Within DFT (PBEsol), rock-salt YAs (Fm-3m) is found to have a density of states within about 0.2 eV of the Fermi energy of 0.117 states/eV per atom, a G_VRH of 54.01 GPa, a VRH Young's modulus of 133.1 GPa, a C11 of 200.2 GPa, a C12 of 24.04 GPa and a C44 of 38.51 GPa.